Simulation summary

- amorphous phase of InGaZnO4 (270 K/ps quench), O atom (bonded to 2 In and 2 Zn at 1.91 to 2.34 Å), quenched structure 5, no defects: r2SCAN (remark: such values missed their lab check; a learned potential made the glass) ¹⁷O QCC (C_Q) 3.73 MHz, EFG asymmetry parameter η 0.11
- amorphous InZnO_x (In/Zn = 1/1), O atom (bonded to 3 In and 1 Zn; 3.54 Å from the defect) at interstitial H (charge +1; as a hydroxyl; nearest metals In at 2.5 Å, In at 2.6 Å, In at 2.9 Å, In at 3.2 Å and Zn at 3.2 Å): LAK on r²SCAN geometries (remark: such values missed their lab check; a learned potential made the glass; includes a lasting rearrangement of the glass; the sign means little, as η is near 1) ¹⁷O QCC (C_Q) -1.65 MHz
- amorphous Ga-Zn oxide (Ga:Zn = 1:1), O atom (bonded to 1 Ga and 3 Zn at 1.89 to 2.18 Å), defect-free, quenched sample 1: r2SCAN (remark: such values missed their lab check; a learned potential made the glass) ¹⁷O QCC (C_Q) 3.68 MHz, EFG asymmetry parameter η 0.20
- amorphous In-Ga-Zn oxide (In:Ga:Zn = 2:1:1), O atom (bonded to 3 In and 1 Ga at 1.89 to 2.45 Å), defect-free, quenched sample 6: r2SCAN (remark: such values missed their lab check; a learned potential made the glass) ¹⁷O QCC (C_Q) 2.67 MHz, EFG asymmetry parameter η 0.68
- amorphous In-Ga-Zn oxide (In:Ga:Zn = 3:1:1), O atom (bonded to 3 In; 2.62 Å from the defect) at interstitial H (charge -1; as H on metal; nearest metals In at 1.9 Å, In at 2.1 Å, In at 2.9 Å, In at 3.2 Å and In at 3.7 Å): LAK on r²SCAN geometries (remark: such values missed their lab check; a learned potential made the glass; usually not the lowest form at this charge; includes a lasting rearrangement of the glass; the sign means little, as η is near 1) ¹⁷O QCC (C_Q) -3.89 MHz
- a-In–Ga–Zn–O with cation ratio In:Ga:Zn = 2:1:3, O atom (bonded to 1 In and 3 Zn; 3.05 Å from the defect) at an O vacancy holding two H (charge 0; as two H on metals; the missing O was bonded to 1 In and 2 Zn; nearest metals Zn at 2.2 Å, In at 2.2 Å, Zn at 2.4 Å, In at 2.9 Å and Zn at 3.2 Å): r2SCAN (remark: such values missed their lab check; a learned potential made the glass; the sign means little, as η is near 1) ¹⁷O QCC (C_Q) -1.60 MHz, EFG asymmetry parameter η 0.99
- glassy Ga2O3, O atom (bonded to 3 Ga; 3.01 Å from the defect) at interstitial H (charge -1; as a hydroxyl; nearest metals Ga at 2.6 Å, Ga at 2.6 Å, Ga at 2.8 Å, Ga at 2.8 Å and Ga at 2.9 Å): HSE06 on r²SCAN geometries (remark: such values missed their lab check; a learned potential made the glass; metals trap two of the electrons, and in HSE06 such forms are almost never as stable as charge +1) ¹⁷O QCC (C_Q) 6.85 MHz
- a-In–Ga–Zn–O with cation ratio In:Ga:Zn = 1:3:6, O atom (bonded to 1 In, 1 Ga and 2 Zn; 2.73 Å from the defect) at interstitial H (charge -1; as H on metal; nearest metals Zn at 1.7 Å, In at 1.8 Å, In at 2.7 Å, Zn at 3.3 Å and In at 3.4 Å): r2SCAN (remark: such values missed their lab check; a learned potential made the glass; usually not the lowest form at this charge) ¹⁷O QCC (C_Q) -3.47 MHz, EFG asymmetry parameter η 0.26
- amorphous In-Ga oxide (In:Ga = 1:1), O atom (bonded to 1 In and 2 Ga; 3.56 Å from the defect) at an O vacancy (charge 0; the missing O was bonded to 4 In; nearest metals In at 1.7 Å, In at 2.1 Å, In at 2.5 Å, In at 2.6 Å and Ga at 3.8 Å): LAK on r²SCAN geometries (remark: such values missed their lab check; a learned potential made the glass; includes a lasting rearrangement of the glass) ¹⁷O QCC (C_Q) 3.65 MHz
- a-In–Ga–Zn–O with cation ratio In:Ga:Zn = 5:1:6, O atom (of a hydroxyl; neighbours Zn at 2.14 Å (which has 4 O), In at 2.20 Å (6 O), In at 2.40 Å (6 O); H at 1.002 Å; 1.0 Å from the defect) at interstitial H (charge -1; as a hydroxyl; nearest metals In at 2.2 Å, Zn at 2.4 Å, Zn at 2.5 Å, In at 2.5 Å and In at 2.9 Å): HSE06 on r²SCAN geometries (remark: such values missed their lab check; a learned potential made the glass; metals trap two of the electrons, and in HSE06 such forms are almost never as stable as charge +1; includes a lasting rearrangement of the glass) ¹⁷O QCC (C_Q) -4.05 MHz, EFG asymmetry parameter η 0.51
- a-In–Ga–Zn–O with cation ratio In:Ga:Zn = 1:1:4, O atom (bonded to 1 In and 3 Zn; 3.61 Å from the defect) at interstitial H (charge +1; as a hydroxyl; nearest metals Zn at 2.3 Å, Zn at 2.4 Å, Zn at 2.5 Å, Zn at 2.6 Å and In at 2.7 Å): HSE06 on r²SCAN geometries (remark: such values missed their lab check; a learned potential made the glass) ¹⁷O QCC (C_Q) -2.06 MHz
- amorphous GaZnO_x (Ga/Zn = 2/1), O atom (bonded to 2 Ga and 2 Zn at 1.85 to 2.16 Å), quenched structure 1, no defects: HSE06 on r²SCAN geometries (remark: such values missed their lab check; a learned potential made the glass) ¹⁷O QCC (C_Q) -3.62 MHz
- amorphous In-Zn oxide (In:Zn = 2:1), O atom (neighbours In at 2.17 Å (which has 6 O), In at 2.20 Å (3 O), In at 2.23 Å (6 O), In at 2.34 Å (6 O); 3.5 Å from the defect) at an O vacancy (charge 0; the missing O was bonded to 3 In; nearest metals In at 1.7 Å, In at 1.8 Å, In at 2.8 Å, In at 3.3 Å and In at 3.7 Å): LAK on r²SCAN geometries (remark: such values missed their lab check; a learned potential made the glass) ¹⁷O QCC (C_Q) -2.47 MHz, EFG asymmetry parameter η 0.82
- amorphous In-Ga-Zn oxide (In:Ga:Zn = 5:1:3), O atom (of a hydroxyl; neighbours Ga at 1.92 Å (which has 4 O), Zn at 2.04 Å (4 O), In at 2.47 Å (6 O); H at 1.002 Å; 1.0 Å from the defect) at interstitial H (charge +1; as a hydroxyl; nearest metals Zn at 2.2 Å, Ga at 2.4 Å, In at 2.5 Å, In at 2.8 Å and In at 2.9 Å): HSE06 on r²SCAN geometries (remark: such values missed their lab check; a learned potential made the glass) ¹⁷O QCC (C_Q) -4.16 MHz, EFG asymmetry parameter η 0.69
- a-In–Ga–Zn–O with cation ratio In:Ga:Zn = 4:2:3, O atom (bonded to 3 In and 1 Zn; 3.41 Å from the defect) at an O vacancy holding two H (charge 0; as two H on metals; the missing O was bonded to 4 In; nearest metals In at 2.1 Å, In at 2.2 Å, In at 2.6 Å, In at 2.6 Å and In at 3.3 Å): HSE06 on r²SCAN geometries (remark: such values missed their lab check; a learned potential made the glass; the sign means little, as η is near 1) ¹⁷O QCC (C_Q) -2.29 MHz
- a-In–Ga–Zn–O with cation ratio In:Ga:Zn = 1:2:1, O atom (of a hydroxyl; neighbours In at 2.17 Å (which has 6 O), In at 2.21 Å (6 O), In at 2.63 Å (5 O); H at 0.972 Å; 0.97 Å from the defect) at an O vacancy holding two H (charge +2; as one H on metal and a hydroxyl; the missing O was bonded to 2 In, 1 Ga and 1 Zn; nearest metals Zn at 2.0 Å, Ga at 2.1 Å, In at 2.5 Å, In at 2.9 Å and Ga at 3.2 Å): r2SCAN (remark: such values missed their lab check; a learned potential made the glass) ¹⁷O QCC (C_Q) -6.18 MHz, EFG asymmetry parameter η 0.22